Simulation summary

1. Fe3NiAs4 (Pm, monoclinic): r²SCAN maximum on-site magnetic moment 2.16 μB, saturation magnetization 0.19 T, absolute spin polarisation at the Fermi level 55 %
2. KPtF3 (Pm-3m, cubic): r²SCAN maximum on-site magnetic moment 1.04 μB, saturation magnetization 0.00 T, magnetic energy difference ΔE = E_other − EFM (lowest-energy other order) -234 meV per magnetic atom